Task: estimate the HSE result for a Mg_C-O_C pair in diamond (carbon) (charge +1, spin 3/2, about Cs symmetry, nucleus: C with 3 C at 1.50 to 1.51 Å and 1 Mg at 2.04 Å, 4.27 Å from the atom with the most spin) (remark: the ground state is unsure).
Answer: isotropic HFCC for ¹³C 37.6 MHz, b(¹³C) (where A∥ = a + 2b) 14.2 MHz, atomic spin population (Voronoi partitioning) 0.371 electrons, s-projected spin magnetization within the atom's PAW sphere 0.023 electrons and PAW-sphere p spin population of the atom 0.230 electrons

Q: What does r2SCAN+rVV10 give for the band of the antisymmetric Zn-O stretch of O bonded to two Zn and Zr (one mode per cell) at the reacting site before the step O-ZrCl3* + H2O → O-ZrCl2(OH)* + HCl (earlier: ZrCl4 binds at O-H and loses Cl as HCl) on amorphous InGaZnO4 with 6.9 OH per nm² (1.2 nm² cell) (remark: not checked against measurements; one small patch, and a learned potential made the glass; other bonds also changed, which the equation doesn't show; less sure, as it couples to atoms that were held)?
A: The out-of-plane IR intensity per cell is 0.2 km/mol.

Task: estimate the DD-PBE0 on HSE06 geometries result for Sc on Al's site next to a vacancy of N in wurtzite AlN (P63mc) (charge +2, spin 1/2, about Cs symmetry, nucleus: Al with 4 N at 1.86 to 1.91 Å, 6.17 Å from the atom with the most spin, mean of 2 alike).
Answer: quadrupole coupling constant C_Q(²⁷Al) -3.54 MHz and atomic spin population (Voronoi partitioning) 0.003 electrons

Task: estimate the r²SCAN result for a Zn atom (bonded to 3 O; to 4 O without the defect; 1.84 Å from the defect) at an O vacancy (charge 0; the missing O was bonded to 1 Ga and 3 Zn; nearest metals Zn at 1.4 Å, Zn at 1.8 Å, Zn at 1.8 Å, Ga at 3.2 Å and Zn at 3.2 Å) in amorphous gallium-zinc oxide (1:2 Ga:Zn) (remark: such values missed their lab check; a learned potential made the glass; includes a lasting rearrangement of the glass).
Answer: electric quadrupole interaction constant C_Q(⁶⁷Zn) -15.2 MHz and asymmetry η_Q of the quadrupole coupling tensor 0.67

Q: What does PBEsol on HSE06 geometries give for Ta_Hf in o-hafnium oxide (Pca2_1) (charge -2, spin 1/2, about C1 symmetry, nucleus: O with 3 Hf at 2.05 to 2.49 Å and 1 Ta at 2.10 Å, 2.1 Å from the atom with the most spin) (remark: this charge is never the stable one; the electron may be partly the host's own)?
A: The ¹⁷O isotropic hyperfine coupling constant is 0.63 MHz, the electron–nuclear dipolar coupling constant T for ¹⁷O (A∥ = A_iso + 2T) is -4.64 MHz, the ¹⁷O quadrupolar coupling constant C_Q is -1.34 MHz and the atomic spin population (Voronoi partitioning) is 0.054 electrons.

Q: What does DD-PBE0 on HSE06 geometries give for an Y_La-Va_O pair in A-lanthanum oxide (charge -1, spin 1/2, on the O site with 6 La at a mean 2.73 Å, about C1 symmetry) (remark: this charge is never the stable one; the defect's images may have set the spin's place)?
A: The combined contribution of all lanthanum atoms to the net spin magnetisation is 0.44 electrons, the combined contribution of all oxygen atoms to the net spin magnetisation is 0.48 electrons and the combined contribution of all yttrium atoms to the net spin magnetisation is 0.08 electrons.

Q: What does PBE0-D3(BJ)//ωB97X-D3(BJ) give for the reactant complex of the gas-phase ligand exchange Sc(Me-amd)Cp2 + AlH3 → ScHCp2 + AlH2(Me-amd) (singlet; Me-amd: N,N'-dimethylacetamidinate) (remark: not checked against measurements)?
A: The enthalpy minus the summed enthalpies of the isolated reactants, all at 298 K is -104.4 kJ/mol.

Task: estimate the r2SCAN+rVV10 on rev-vdW-DF2 geometries result for an ordered monolayer of the aminosilane C10H16F9NSi (O-H* + R-SiMe2(NMe2) → O-SiMe2R* + HNMe2, R = 1H,1H,2H,2H-perfluorohexyl) on OH-terminated α-quartz SiO2(0001) with 9.7 geminal OH groups per nm² (2.44 molecules per nm², 2 per cell) (remark: not checked against measurements).
Answer: energy change per molecule on reaction of the gas with the uncoated surface (negative if energy is released) -0.96 eV